Computed values

compound, case, theory, remark, result
Si(111) with one H on each top Si atom, "etch step (*Si)SiH2Cl + H2O(g) → *SiH + SiH2Cl(OH)(g) (H2O breaking the last Si-Si back bond), 1.15 nm² surface cell", RPBE//r2SCAN+rVV10, not checked against measurements, "energy of adsorption before the reaction step (negative if bound) 0.03 eV; energy of reaction between the separated reactants and the separated products -0.83 eV; reaction energy before product desorption, relative to the separated reactants -0.68 eV; E_des(product) -0.15 eV"
amorphous SiO2 with 4.1 OH per nm², "etch step (*O)2Si(OH)2 + H2O(g) → (*O)Si(OH)3 + *OH (H2O breaking the Si-O back bond, with a neighbouring group of the surface as the proton's relay), at a site where one Si atom starts bonded to O at 1.60, O at 1.63, O at 1.64, O at 1.64 Å, 1.45 nm² cell", ωB97M-V//r2SCAN+rVV10 with a CCSD(T) cluster correction, "not checked against measurements; one patch of a glass that a learned potential made; one site of one small amorphous model; the surface is metastable, as it has a lower form", energy of adsorption before the reaction step (negative if bound) -0.62 eV; energy of the product relative to the separated reactants -0.14 eV
otherwise hydrogen-terminated Si(001) 2x1 surface, "reaction BCl3(g) → BCl2* + Cl* (dissociative adsorption; BCl2 goes to the Ge atom and Cl to the Si atom) at the two atoms of one dimer (bare Si and bare Ge), 2.36 nm² surface cell", ωB97M-V//r2SCAN+rVV10, not checked against measurements, "energy of adsorption before reaction, with negative values for bound states -0.50 eV; E(product) − E(separated reactants) -2.26 eV"
"hydroxyl-terminated α-Al2O3(0001), 15.3 bridging OH per nm²", "reaction O-H* + RuCp2 → O-Ru(C5H5)* + CpH (first ligand exchange), 1.37 nm² surface cell", r2SCAN+rVV10, not checked against measurements, "energy of adsorption before reaction, with negative values for bound states -0.83 eV; E(separated products) − E(separated reactants) 1.69 eV; best-site reaction energy including product desorption, from separated reactants to separated products (best of the sites found) 1.46 eV; reaction energy ΔE, separated reactants → adsorbed products (before desorption) 2.53 eV"